Simulation summary

We ran r2SCAN+rVV10 on a neutral Cd monovacancy in AgCd2AlTe4 (I-42m) and found that its change in net magnetic moment per vacancy is 0.00 μB.
We ran r2SCAN+rVV10 on a neutral Ba vacancy in Ba3SiO5 (I4/mcm) (remark: unsure) and found that its change in net magnetic moment per vacancy is 0.00 μB.
We ran r2SCAN+rVV10 on a neutral Te monovacancy in ordered CdTe0.25Se0.75 (Pmm2) and found that its change in net magnetic moment per vacancy is 0.00 μB.
When a neutral Hf monovacancy in Hf5RhSb2 (I4/mcm) is calculated with r2SCAN meta-GGA, the change in net magnetic moment per vacancy is 1.1 μB.
When a neutral Zn monovacancy in MgZn2S3 (Cmc21) is calculated with r2SCAN+rVV10, the change in net magnetic moment per vacancy is 1.99 μB.
We ran r2SCAN meta-GGA on a neutral O vacancy in CsSmO2 (P63/mmc) (remark: 4f moments left out) and found that its change in net magnetic moment per vacancy is 0.74 μB.
When a neutral Mg monovacancy in Ba4MgAg3 (Pmm2) is calculated with r2SCAN meta-GGA, the change in net magnetic moment per vacancy is 0.38 μB.
When a neutral O monovacancy in orthorhombic NaTaO3 (Pnma) is calculated with r2SCAN meta-GGA, the change in net magnetic moment per vacancy is 0.00 μB.
When a neutral Br monovacancy in HgZnAsBr (Pmma) is calculated with r2SCAN meta-GGA, the change in net magnetic moment per vacancy is 0.00 μB.
We ran r2SCAN meta-GGA on a neutral In vacancy in Li2AgIn (F-43m) and found that its change in net magnetic moment per vacancy is 0.00 μB.
We ran r2SCAN+rVV10 on a neutral Te vacancy in Ag2MgGeTe4 (I-42m) and found that its change in net magnetic moment per vacancy is 0.00 μB.
When a neutral Zn monovacancy in Na2ZnI4 (Pnma) is calculated with r2SCAN+rVV10, the change in net magnetic moment per vacancy is 0.00 μB.
When a neutral O monovacancy in Cd2FeSbO6 (R3) is calculated with r2SCAN+U, the change in net magnetic moment per vacancy is 0.00 μB.
When a neutral Sr monovacancy in orthorhombic SrCeO3 is calculated with r2SCAN meta-GGA, the change in net magnetic moment per vacancy is 0.00 μB.
We ran r2SCAN meta-GGA on a neutral N monovacancy in BaZrN2 (P4/nmm) and found that its change in net magnetic moment per vacancy is 0.00 μB.
When a neutral O vacancy in anatase-type ZrO2 (I41/amd) is calculated with r2SCAN meta-GGA, the change in net magnetic moment per vacancy is 0.00 μB.